Calculated properties

compound; method; remark; result
Fm-3m Pd(110) on P213 RuSi(110); r²SCAN+rVV10; this method failed a lab check: work of separation; work of separation (WoS) 4.48 J m-2
monoclinic Co2Al9(101)/wurtz-stannite Cu2HgSiSe4(110) stack; r²SCAN+rVV10 with HSE06 band edges; this method failed a lab check: a barrier's change between two metals on one substrate; "φBn 0.01 eV; φBp 1.03 eV"
Ti0.8Tb0.2O1.16N0.5/GaN interface; r²SCAN with hybrid band edges; "a learned potential made the glass; 4f levels left out"; hole injection barrier -0.163 eV
NaCl-type LaBi(100)/tetragonal Ga2AsP(100) [zincblende (110)]; r²SCAN+rVV10; -; "shortest nearest-neighbor distance across the interface 2.64 Å; interfacial dipole -0.82 eV"
tetragonal FePd(001)/orthorhombic BaTiO3(010); r²SCAN+rVV10; -; "shortest nearest-neighbor distance across the interface 1.98 Å; interfacial dipole 0.83 eV"
C40 NbGe2(10-11)/hexagonal AlN(11-20) stack; r²SCAN+rVV10 with HSE06 band edges; this method failed a lab check: a barrier's change between two metals on one substrate; "φBn 2.57 eV; φBp 3.07 eV"
P4/nmm LaCuOSe(102) on Pbca PdS2(001); r²SCAN+rVV10; -; "work of separation (WoS) 0.63 J m-2; shortest nearest-neighbor distance across the interface 2.42 Å; interfacial dipole -0.78 eV"
hexagonal Li3P(0001)/cubic CaF2(111); r²SCAN+rVV10; -; "work of separation (WoS) 0.57 J m-2; shortest nearest-neighbor distance across the interface 1.90 Å; interfacial dipole 0.02 eV"
I-42d AgGaTe2(101) on I-42d AgAlTe2(101), fit 2; r²SCAN+rVV10; -; "interfacial separation energy per unit area 0.92 J m-2; distance between the closest film and substrate atoms 2.62 Å; interfacial dipole -0.16 eV"
orthorhombic Cs2Se3(010) deposited on tetragonal BaTiO3(100); r²SCAN+rVV10 with HSE06 band edges; -; "valence band offset of Cs2Se3 with respect to BaTiO3 1.87 eV; conduction band offset of Cs2Se3 with respect to BaTiO3 0.23 eV"
W(110)/LaGaO3(120) (orthorhombic perovskite type) interface; r²SCAN+rVV10 with HSE06 band edges; the interface didn't stay intact; φBn 1.83 eV
interface between ZrCr2 and Si(110); r²SCAN with HSE06 band edges; this method failed its lab check; "φBn 0.41 eV; φBp 0.71 eV"
hexagonal BaAg5(11-21)/orthorhombic FeP2(010) stack; r²SCAN+rVV10 with HSE06 band edges; this method failed a lab check: a barrier's change between two metals on one substrate; "φBn 0.34 eV; φBp 1.28 eV"
tetragonal AlGaAs2(100) [zincblende (110)] deposited on orthorhombic RbO(001); r²SCAN+rVV10 with HSE06 band edges; -; "valence band offset of AlGaAs2 with respect to RbO -0.52 eV; conduction band offset of AlGaAs2 with respect to RbO -2.27 eV"
I-42d CaGeN2(100) on P21/m TiS3(101); r²SCAN+rVV10 with HSE06 band edges; -; "valence band offset of CaGeN2 with respect to TiS3 -1.07 eV; conduction band offset of CaGeN2 with respect to TiS3 1.85 eV"
Eu on ZnO(000-1); r2SCAN meta-GGA; -; interface energy E_int -5.16 J m-2
cubic InP(100) deposited on tetragonal AlInAs2(001) [zincblende (100)], fit 4; r²SCAN+rVV10; not checked against measurements; "valence band offset of InP with respect to AlInAs2 -0.19 eV; conduction band offset of InP with respect to AlInAs2 -0.27 eV"
Fm-3m CaS(100) on I-4 ZnIn2Se4(100); r²SCAN+rVV10; -; "work of separation (WoS) 0.28 J m-2; shortest nearest-neighbor distance across the interface 3.26 Å; interfacial dipole -0.37 eV"
Im-3m Ta(110) on R-3m B(10-11); r²SCAN+rVV10; this method failed a lab check: work of separation; work of separation (WoS) 4.72 J m-2
R-3m Bi(01-12) on P42/mnm CoF2(100); r²SCAN+rVV10; -; "shortest nearest-neighbor distance across the interface 2.99 Å; interfacial dipole -0.69 eV"
AgNb0.75Ta0.25O3/Pb0.5Sr0.5TiO3 heterojunction, coherently strained to (001)-oriented GdScO3; a dielectric-dependent hybrid with spin–orbit coupling; this method failed a lab check: barrier for electrons; conduction band offset of Pb0.5Sr0.5TiO3 with respect to AgNb0.75Ta0.25O3 0.490 eV
orthorhombic Zn2SnO4(100) [spinel (110)]/cubic HfPdSn(110); r²SCAN+rVV10; -; "work of separation (WoS) 2.75 J m-2; shortest nearest-neighbor distance across the interface 1.92 Å; interfacial dipole 0.51 eV"
bcc Mo(100)/monoclinic LuNbO4(110); r²SCAN+rVV10; this method failed a lab check: work of separation; work of separation (WoS) 1.64 J m-2
tetragonal NiF2(100) deposited on hexagonal BeO(11-20); r²SCAN+rVV10 with HSE06 band edges; -; "valence band offset of NiF2 with respect to BeO 0.01 eV; conduction band offset of NiF2 with respect to BeO -3.60 eV"